{"compound": "amorphous ZrSiO4 with one added Ir atom", "system": "charge +1, mean over cells", "method": "r²SCAN+rVV10 on r²SCAN geometries", "remark": "not checked against measurements; a learned potential made the glass", "migration barrier over 10 Å from the lowest-energy site [eV]": 2.45}
{"compound": "non-crystalline In-Zn oxide of metal composition In:Zn = 2:1", "system": "Zn atom (bonded to 5 O; 3.39 Å from the defect) at an O vacancy holding one H (charge +1; as H on metal; the missing O was bonded to 3 In; nearest metals In at 2.0 Å, In at 2.3 Å, In at 2.4 Å, In at 3.1 Å and In at 3.2 Å)", "method": "LAK on r²SCAN geometries", "remark": "such values missed their lab check; a learned potential made the glass; the structure isn't a minimum in HSE06", "⁶⁷Zn NQCC (C_Q) [MHz]": 21.7}
{"compound": "ZrO2 + 12.5 at.% La (cation basis), orthorhombic Pbca, antipolar, with 3.12% of O sites empty to balance the dopant charge", "system": "clamped to the polar phase's (001) plane at +2% biaxial strain, in its own lowest orientation, one quasi-random Zr28La4O62 cell", "method": "r2SCAN meta-GGA", "remark": "not checked against measurements", "shortest axis of the pseudocubic unit cell [Å]": 5.080, "middle pseudocubic lattice parameter [Å]": 5.253, "largest of the three pseudocubic cell lengths [Å]": 5.401}
{"compound": "Ru(dmpd)2 adsorbed on Ru(0001) precovered with 5.0 H per nm²", "system": "1.59 nm² cell, dmpd: 2,4-dimethylpentadienyl", "method": "rev-vdW-DF2", "remark": "the search may have missed a lower arrangement of the layer", "total net Bader charge summed over the adsorbate atoms [e]": -0.12, "ΔWF on adsorption [eV]": -1.33}
{"compound": "gallium arsenide", "space_group": "#216", "system": "substitutional Bi on the As site at the As-core 90° Shockley partial, Burgers vector 1/6⟨112⟩, line along ⟨110⟩, glide plane (111), core structure: glide set, with the double-period reconstruction, one defect per 16.0 Å of line", "method": "HSE06 on r²SCAN geometries", "remark": "the same calculation in r2SCAN missed its lab check in Si", "defect–dislocation binding energy for q = 0, positive for attraction [eV]": 0.52}
{"compound": "Au_Si–H complex near the interface of HfO2/SiO2 on Si0.75Ge0.25(001) strained to Si", "system": "3.0 Å into the Si0.75Ge0.25 from interface 1, the upper (001) face of Si0.75Ge0.25 against SiO2", "method": "HSE06 hybrid DFT", "remark": "one site in one model; not checked against measurements", "BE w.r.t. free H atom (positive = bound, E_F at Si0.75Ge0.25 CB edge) [eV]": 1.87}
{"compound": "the gas-phase oxidative addition Cu(hfac) + SiH2Cl2 → CuH(SiHCl2)(hfac)", "system": "hfac: hexafluoroacetylacetonate", "method": "PBE0-D3(BJ)//ωB97X-D3(BJ)", "remark": "the same calculation in ωB97M-V missed its lab check on transition metals' reaction enthalpies; a species has a lower, rearranged form; a species is a high-lying triplet, not what would really form", "ΔH_r(T = 298 K) [kJ/mol]": 175.4}
{"compound": "amorphous Ga-Zn oxide (Ga:Zn = 2:1)", "system": "Ga atom (bonded to 4 O at 1.82 to 1.87 Å), defect-free, quenched sample 8", "method": "LAK on r²SCAN geometries", "remark": "such values missed their lab check; a learned potential made the glass", "C_Q(⁷¹Ga) [MHz]": -14.5}
{"compound": "Si diffusion along the coincidence interface of Ru(0001) with Si-terminated 3C-SiC(111)", "system": "matched at 4:3 surface cells, rotated by 30°, SiC strained by 1.4% and 1.4%", "method": "RPBE", "remark": "the same calculation in r2SCAN missed its lab check; an idealized interface", "segregation energy relative to the most stable site in bulk Ru (negative = favourable) [eV]": -0.50}
{"compound": "non-crystalline In-Ga oxide of metal composition In:Ga = 1:5", "system": "O atom (bonded to 1 In and 2 Ga; 2.44 Å from the defect) at interstitial H (charge +1; as a hydroxyl; nearest metals Ga at 2.4 Å, Ga at 2.6 Å, Ga at 2.9 Å, Ga at 2.9 Å and In at 3.1 Å)", "method": "HSE06 on r²SCAN geometries", "remark": "such values missed their lab check; a learned potential made the glass; includes a lasting rearrangement of the glass", "C_Q(¹⁷O) [MHz]": 4.76}
{"compound": "(2×1)-reconstructed Ge(100) surface with each dimer atom capped by a single H", "system": "ordered monolayer of the alkene C13H27N (Ge-H* + R-CH=CH2 → Ge-CH2CH2R*, R = 11-aminoundecyl), 3.13 molecules per nm², 1 per cell", "method": "BEEF-vdW on rev-vdW-DF2 geometries", "remark": "not checked against measurements", "energy change per molecule on reaction of the gas with the uncoated surface (negative if energy is released) [eV]": -1.92}
{"compound": "α-cristobalite SiO2(101) at a hydroxyl coverage of 4.9 nm⁻² (one OH per silanol Si)", "system": "reaction O-AlEt2* + N2O → O-AlEt(OEt)* + N2 (oxidant's insertion; following O-H* + AlEt3 → O-AlEt2* + C2H6; the grafted Al is bonded to one O and one OH of the surface), 1.63 nm² cell", "method": "r²SCAN+rVV10", "remark": "not checked against measurements", "barrier height ΔE‡ referenced to the adsorbed reactant state [eV]": 1.46, "transition-state energy relative to the separated reactants [eV]": 1.18, "E_a,rev (from adsorbed products) [eV]": 5.20, "overall ΔE‡ including the desorption step (greatest rise from any state to any that follows it) [eV]": 1.46}
{"compound": "polar orthorhombic (Pca21) Hf0.5Zr0.5O2 with Tm on 12.5% of the cation sites and compensating vacancies on 3.12% of the O sites", "system": "stress-free, one quasi-random Hf14Zr14Tm4O62 cell, uniform polarization reversal with oxygen crossing the cation planes, through Pbcm", "method": "r²SCAN+rVV10", "remark": "this method missed its lab check; real films switch at far lower fields", "intrinsic E_c from the steepest slope of the path (forward) [MV/cm]": 22.7, "backward-switching intrinsic E_c, from the steepest gradient of the energy–polarization path [MV/cm]": 30.6}
{"compound": "distorted form of the adsorbate-free c-TaN(100) surface", "system": "I atom (bonded to Ta of the surface; one of 2 alike) of reacted SiI4 (split into I2Si (on Ta) and 2 × I (on Ta)), coverage 0.65 per nm²", "method": "r²SCAN ΔSCF on r²SCAN+rVV10 geometries", "remark": "its lab check passed, but had no case like this; the thin slab distorts; the surface is metastable, as it has a lower form; the slab is probably too thin, so it may be 0.4 eV off; other products may be lower", "I 3d5/2 binding energy (referenced to the Fermi level, calibrated to one measured line) [eV]": 619.28}
{"compound": "the reaction AlCl3* → AlCl2* + Cl* on Al-terminated Al3Ti(110) precovered with 10.0 Cl per nm²", "system": "1.4 nm² cell", "method": "r²SCAN+rVV10//rev-vdW-DF2", "remark": "the same calculation in rev-vdW-DF2 missed its lab check on clean surfaces' barriers; the layer has a lower arrangement that the search missed; the surface itself rearranges; the layer rearranges into a higher form than its reference, and a lower one may exist; may include a further rebuilding of the surface; only an estimate, as no saddle converged; a reactant or product has no intact minimum", "TS energy vs. gas-phase reactant [eV]": 2.64, "coverage-induced shift of the transition-state energy from its clean-surface value, both relative to the gas phase [eV]": 4.50}
{"compound": "reaction Sc(Me-amd)Cp2* → ScCp2* + Me-amd* on Al/Sc-terminated Al3Sc(111) precovered with 10.3 Sc per nm²", "system": "2.03 nm² cell, Me-amd: N,N'-dimethylacetamidinate", "method": "harmonic transition-state theory on r²SCAN+rVV10//rev-vdW-DF2", "remark": "the same calculation in rev-vdW-DF2 missed its lab check on clean surfaces' barriers; the barrier may be far too high, as the path may not begin at the reactant's lowest pose; may be too fast, as any rise to the separated fragments isn't counted", "log10 of the reaction probability per gas-surface collision at 300 °C": 0.0}
{"compound": "zinc-blende CdTe", "space_group": "F-43m", "system": "Ag on Cd's site, charge -1, atom: Te with 1 Ag at 2.79 Å and 3 Cd at 2.80 Å, 2.8 Å from the defect", "method": "r²SCAN ΔSCF", "remark": "such values missed their lab check, which had only other elements", "Te 3d binding energy shift with respect to the pristine bulk [eV]": -0.49, "initial-state term of ΔE_B(Te 3d) (defective minus perfect crystal) [eV]": -0.49, "final-state relaxation contribution to the Te 3d BE shift from the perfect-lattice value [eV]": 0.00}
{"compound": "(110)-oriented InAs with a clean surface", "system": "etch step *InF + F2(g) → *InF-F + F (on 1 As), where F is shared with In (F2 splitting its F-F bond; once the site has reacted with 1 F2), 1.57 nm² cell", "method": "r²SCAN+rVV10", "remark": "the saddle covers only a later part of the step", "In-F separation at the saddle point (bond formed in the reaction) [Å]": 2.90, "F···F separation in the transition state, a bond that is broken [Å]": 3.91, "ω_imag at the TS, lower bound on its absolute value [cm⁻¹]": 70}
{"compound": "dissociation of adsorbed HfNBr3 into adsorbed HfBr3 and N on Hf/N-terminated HfN(100)", "method": "harmonic transition-state theory on RPBE//rev-vdW-DF2", "remark": "no saddle, and the path may rise further", "log10 of the rate constant of the forward reaction in s⁻¹ at 200 °C": -19.0, "log10 of the rate constant of the forward reaction in s⁻¹ at 300 °C": -13.5, "log10 of the rate constant of the forward reaction in s⁻¹ at 400 °C": -9.6, "base-10 logarithm of the per-site reverse rate constant in s⁻¹ at 300 °C and unit coverages": 10.7}
{"compound": "polar orthorhombic hafnium oxide", "space_group": "#29", "system": "Ti_{Hf}-F_{O} complex, charge -1, spin 1, on the O site with 3 Hf at a mean 2.10 Å, about C1 symmetry, nucleus: Hf with 7 O at 2.06 to 2.22 Å, 3.37 Å from the atom with the most spin", "method": "r²SCAN on HSE06 geometries", "remark": "hardly checked against measurements for such a metal; the electron may be partly the host's own; the isotropic part lacks core polarization", "A_iso(¹⁷⁷Hf) [MHz]": 4.04, "dipolar ¹⁷⁷Hf hyperfine coupling constant T (A∥ = a_iso + 2T) [MHz]": -0.19}
{"compound": "Si0.5Ge0.5(100) surface with OH on the dimer Si and H on the dimer Ge, in a zigzag pattern along each row", "system": "band of the bend of OH bonded to Si (mixed with the Si-O stretch of OH bonded to Si; motion of the slab's own bonds; one mode per cell) at the reacting site after the step O-H* + Hf(NMe2)4 → O-Hf(NMe2)3* + HNMe2, 1.2 nm² cell", "method": "GGA-PBEsol", "remark": "one random arrangement of the alloy; the product may have lower forms", "vibrational frequency in the harmonic approximation [cm⁻¹]": 865}
{"compound": "HfO2-on-SiO2 bilayer on Si(001), structural model 2", "system": "O atom (bonded to 2 Si at 1.63 to 1.64 Å with an angle of 151°; 2.0 Å from the defect's centre; 0.1 Å into the Si from the Si/SiO2 interface at the channel's lower face) at a Si dangling bond (backed by two Si and one O) with added F (charge 0; at the Si/SiO2 interface at the channel's lower face) in a stack", "method": "r²SCAN ΔSCF on HSE06 geometries", "remark": "atoms' shifts narrowly missed their lab check; one small model of the interface; includes this model's interface dipole", "E_B(O 1s) − mean E_B(O 1s, interior of defect-free a-SiO2 on the upper channel face) [eV]": -1.25}
{"compound": "non-crystalline In-Ga oxide of metal composition In:Ga = 1:1", "system": "O atom (of a hydroxyl; neighbours Ga at 2.10 Å (which has 5 O), In at 2.19 Å (6 O), In at 2.28 Å (6 O); H at 0.975 Å; 0.98 Å from the defect) at interstitial H (charge +1; as a hydroxyl; nearest metals In at 2.5 Å, Ga at 2.7 Å, In at 2.7 Å, In at 2.8 Å and Ga at 2.9 Å)", "method": "LAK on r²SCAN geometries", "remark": "such values missed their lab check; a learned potential made the glass", "C_Q(¹⁷O) [MHz]": -5.68, "η_Q": 0.58}
{"compound": "adsorbate-free CoSi2(111) cut to expose an intact Si-Co-Si sandwich layer", "system": "O atom (in O3Ru; bonded to Ru, and to Si and Co of the surface) of reacted RuO4 (split into O3Ru (on Co and Si) and O (on Co and Si)), coverage 0.91 per nm²", "method": "r²SCAN on r²SCAN+rVV10 geometries", "remark": "other products may be lower", "ground-state Bader charge of O [e]": -1.24, "atoms-in-molecules (AIM) charge on O with the core vacancy present and its charge counted [e]": -0.83, "increase in the adsorbate's Bader electron population with the core hole (an overestimate of the charge transfer)": 0.69}